{"compound": "Pb2ZrTiO6", "space_group": "R3m, rhombohedral", "system": "interstitial Fe atom", "method": "HSE06 hybrid DFT", "distance from the Fe atom to its nearest neighbour, O (charge +5) [Å]": 1.78, "distance from the Fe atom to its nearest neighbour, O (charge +4) [Å]": 1.79, "distance from the Fe atom to its nearest neighbour, O (charge +3) [Å]": 1.82, "distance from the Fe atom to its nearest neighbour, O (charge +2) [Å]": 1.97, "distance from the Fe atom to its nearest neighbour, O (charge +1) [Å]": 2.05, "distance from the Fe atom to its nearest neighbour, O (charge 0) [Å]": 1.94}